1. Pnma GdScO3(110) on R-3m Sr3V2O8(0001): r2SCAN+rVV10 with HSE06 band edges (remark: 4f levels left out) valence band offset E_v(GdScO3) − E_v(Sr3V2O8) 1.45 eV, conduction band offset E_c(GdScO3) − E_c(Sr3V2O8) 2.50 eV
2. CdF2(111) (Fm-3m)/CaF2(111) (Fm-3m) interface: r2SCAN+rVV10 with HSE06 band edges valence band offset E_v(CdF2) − E_v(CaF2) 0.291 eV, conduction band offset E_c(CdF2) − E_c(CaF2) -3.98 eV; vs measured: the interface of CaF2 with CdF2: conduction band offset 2.9 eV (CaF2's edge is the higher, film, on Si(111), XPS)
3. GaBO3(10-14) (R-3c)/CaO(100) (Fm-3m) interface: r2SCAN+rVV10 with HSE06 band edges valence band offset E_v(GaBO3) − E_v(CaO) -3.32 eV, conduction band offset E_c(GaBO3) − E_c(CaO) -2.32 eV
4. BaNiO3(10-10) (P63/mmc)/Ga2O3(100) (C2/m) interface: r2SCAN+rVV10 with HSE06 band edges valence band offset E_v(BaNiO3) − E_v(Ga2O3) 0.614 eV, conduction band offset E_c(BaNiO3) − E_c(Ga2O3) -0.357 eV